Computed values

Within HSE06, V_O with NH added, near the amorphous SiO2/amorphous InGaZnO4 interface (1.2 Å into the amorphous InGaZnO4 from interface 2) (remark: one site in one model; includes a wider rearrangement of the stack; a lower structure may be missing; the passivant doesn't stay bonded at the defect; not checked against measurements) is found to have a NH binding energy (positive = bound) vs. the free radical, charge state +2 before and after of 2.50 eV and a binding energy relative to an isolated NH radical (positive if bound) with the Fermi level at the valence band maximum of amorphous InGaZnO4 of 2.50 eV. Within HISS, V_O with NH added, near the amorphous Al2O3/amorphous InGaZnO4 interface (0.4 Å into the amorphous Al2O3 from interface 2) (remark: one site in one model; includes a wider rearrangement of the stack; an unsure charge correction; a lower structure may be missing; not checked against measurements) is found to have a binding energy relative to an isolated NH radical (positive if bound) with the Fermi level at the conduction band minimum of amorphous InGaZnO4 of 4.64 eV.